DFT results

| compound | space group | functional | formation energy [eV/atom] |
|---|---|---|---|
| monoclinic Cd3Zn2HgO6 | No. 12 | PBEsol+D3 | -1.17 |